DFT results

Formula	Symmetry	Theory	Result
La<sub>2</sub>Ni<sub>4</sub>GeAs<sub>3</sub>	P-4m2	r²SCAN	reflectance (450 nm) 42 %; reflectance (550 nm) 44 %; reflectance (633 nm) 46 %; reflectance (650 nm) 47 %
lanthanum tin bismuth telluride La<sub>8</sub>SnBi<sub>4</sub>Te<sub>3</sub>	R-3m	r2SCAN+rVV10	energy of formation -1.5 eV per atom
antimony arsenide (SbAs)	R3m	r2SCAN+rVV10	interband ε2 (0.5 eV) 59; interband ε2 (0.75 eV) 51; interband ε2 (1 eV) 47; interband ε2 (1.25 eV) 46; interband ε2 (1.5 eV) 44; interband ε2 (2 eV) 37
BaPtZn<sub>2</sub> intermetallic	R3m	r²SCAN	volume 24 Å³ per atom